According to DFT-HSE06, Sc2InAl3N6 (P3m1) has a calculated Eg^dir of 3.250 eV.

According to DFT-r2SCAN, HfMoB4 (P6/mmm) has a volume of 9 Å^3/atom.

According to DFT-r2SCAN, ordered Si0.5Ge0.125Sn0.375 (Cmm2) (under biaxial strain of +1.5% in the (001) plane) (remark: without LO-TO splitting) has a top zone-centre optical mode of 410 1/cm.

According to optPBE-vdW, CmNi2 (Fd-3m) (remark: not the ground state) has a volume of 16 Å^3/atom.

According to PET-MAD-S 1.6 (machine-learned potential), ordered Zn2Se0.5S0.5Po (I-4) (+1% [110] uniaxial strain) (remark: without LO-TO splitting) has a top zone-centre optical mode of 270 1/cm.

At the DFT-HSE06 level, Ni3Sn (P63/mmc) (+0.8% biaxial strain in the (0001) plane) (remark: without LO-TO splitting) shows a top zone-centre optical mode of 264 1/cm.

According to r2SCAN+rVV10, MgScCo4 (F-43m) has a total magnetic moment per atom of 0.9 μ_B/atom.

At the DFT-r2SCAN level, Sc2NbSi2 (P4/mbm) shows a phonon contribution to the basal-plane electrical resistivity at 300 K of 47.23 uOhm cm, a c-axis resistivity due to electron-phonon scattering at 300 K of 36.74 uOhm cm, a λep of 0.392 and a mean free path of electrons at 300 K of 4.339 nm.